First-principles data

the gas-phase reaction Zr(NH2)3(NMe2) → Zr(NH2)3 + NMe2 was studied in a collision-limit estimate on r2SCAN-D4//PBE0-D3(BJ) (remark: not checked against measurements), where its upper-bound log10 k(p→∞) at 200 °C, with k in s⁻¹ equals -18.3, its upper-bound log10 k(p→∞) at 300 °C, with k in s⁻¹ equals -11.8 and its upper-bound log10 k(p→∞) at 400 °C, with k in s⁻¹ equals -7.3.